DFT results

RhCo (P-3m1) | SevenNet-0 (machine-learned potential) | average volume per atom: 12.6 A^3/atom
Ca2MgAg4Al3 (P-4m2), Ti substituting for Ca, 12.5% Ti | PBEsol (remark: doubtful: the result may have an error that comes from the set-up or the analysis) | average of the 16 shortest interatomic distances from the doping site: 3.239 Å
CdZn2STe2 (I-4m2) | r²SCAN | directional harmonic mean hole mass ⟨1/m_h*⟩⁻¹: 0.254 m0
ordered BaCaCdAs0.5P0.5Bi (Cm, #8) | r²SCAN | average volume per atom: 31.3 A^3/atom